DFT results

Calculations on a surface Ga atom (bonded to 5 O, and to Br of the adsorbate; 1.7 Å below the adsorbate-free surface's top heavy atom) beside reacted HBr (split into Br (on Ga) and H (on O)) on hydroxyl-terminated beta-Ga2O3 (010) surface carrying 5.8 OH/nm² at terminal sites and 5.8 OH/nm² at bridging sites (areal coverage of 0.73 per square nanometer) with PBEsol ΔSCF on r²SCAN+rVV10 geometries (remark: its lab check passed, but had no case like this; other products may be lower) yield a Ga 2p3/2 chemical shift referenced to the substrate's own Ga 2p3/2 line of 0.02 eV.
With r²SCAN ΔSCF on r²SCAN+rVV10 geometries, we obtain for a surface Ga atom (bonded to 3 N, and to N of the adsorbate; level with the adsorbate-free surface's top heavy atom; Ga-N 1.92 to 1.96 Å, Ga-adsorbate N 1.96 Å) beside intact adsorbed Sn(NMe2)4 on bare GaN(10-10) surface (areal coverage of 1.01 per square nanometer) (remark: its lab check passed, but had no case like this) a Ga 2p3/2 chemical shift referenced to the substrate's own Ga 2p3/2 line of 0.42 eV, an initial-state term of ΔEB(Ga 2p3/2) relative to the substrate line of 0.35 eV and a final-state contribution to the Ga 2p3/2 core-level shift relative to the substrate peak of 0.07 eV.
Calculations on a Ga atom (bonded to 3 Br, and to O of the surface) of intact adsorbed GaBr3 on (101)-oriented α-cristobalite SiO2 with a single-silanol surface concentration of 4.9 × 10¹⁴ cm⁻² (areal coverage of 0.61 per square nanometer) with PBEsol ΔSCF on r²SCAN+rVV10 geometries (remark: not checked against measurements) yield a Ga 2p3/2 BE shift from Ga with 3 bonded Br neighbors in GaBr3 vapor of -1.37 eV.